DFT results

Formula, Space group, Method, Remark, Result
Y₂Cu₃Ga, Cm, DFT (r2SCAN), -, volume 18.2 Å³/atom
Cs₃VO₄, Imm2, PET-OMat-S (machine-learned potential), without LO-TO splitting, highest optical phonon frequency at Γ 790 cm⁻¹